Within r²SCAN+rVV10, an unsupported (011) nanosheet comprising 8 cationic layers of orthorhombic Pca21-Hf0.5Zr0.5O2 (polar axis along c, alternating Hf/Zr layers, 1 OH⁻ added to the positive face and 1 H⁺ to the negative face per 1×2 cell (75 Å²)) (remark: not checked against measurements; sensitive to the arrangement of H; the k-mesh can miss a band edge) is found to have an ionisation energy I of the surface with negative bound charge of 5.87 eV and a depth of the conduction band minimum below the vacuum level of the negative polar face of 2.54 eV.